Calculated properties

formula & system & method & remark & initial-state O 1s core-level binding energy shift relative to the O average in the defect-free film [eV] & O 1s binding energy shift in the initial-state approximation, relative to the same atom without the defect [eV] \\
\hline
a-GaZnO (Ga:Zn = 1:1) & O atom (bonded to 2 Ga and 2 Zn; to 1 Ga and 3 Zn without the defect; 3.52 Å from the defect) at interstitial H (charge -1; as a hydroxyl; nearest metals Zn at 2.4 Å, Zn at 2.5 Å, Ga at 2.6 Å, Ga at 2.7 Å and Zn at 2.7 Å) & r2SCAN & not checked against measurements; a learned potential made the glass; metals trap two of the electrons; includes a lasting rearrangement of the glass; without the cell's charged background, about 0.2 eV higher per unit of positive charge; with the core hole its sign may differ & -0.55 & -0.77 \\